Simulation summary

r2SCAN+rVV10 gives the etch step (*O)SiF3 + HF(g) + NH3(g) → *OH + NH3(g) + SiF4(g) (HF breaking the last Si-O back bond, with NH3 as the proton's relay; once the site has reacted with 1 HF) on α-quartz SiO2(0001) with a surface F density of 9.7 nm⁻² (1.44 nm² cell) (remark: this method missed its lab check on barriers; a barrierless path may exist) an energy barrier measured from an intermediate state of 0.71 eV, a TS energy relative to isolated reactants of -0.52 eV, an E(TS) − E(adsorbed products) of 0.90 eV and an overall reaction barrier, taken as the greatest climb from any state to a later one on the energy profile including desorption of 1.33 eV.
PBEsol ΔSCF on r2SCAN+rVV10 geometries gives an O atom (in C9H21O3Ti; bonded to C and Ti) of the adsorbed product of the step Ti(OiPr)4 → Ti(OiPr)3* + OiPr* on bare monoclinic HfO2(-111) (coverage 0.76 per nm²) (remark: not checked against measurements; the product may have lower forms) a ΔE_B O 1s vs. gas-phase Ti(OiPr)4 O bonded to C and Ti of 0.39 eV.